Computed values

crystal; space group; functional; remark; mixing enthalpy with respect to P-6m2 Rb2Ga2SiGe and P-6m2 Rb2Al2SiGe [meV atom⁻¹]
Rb2AlGaSiGe; Cm; WC; doubtful: it includes the strain energy of another functional's geometry; 1.459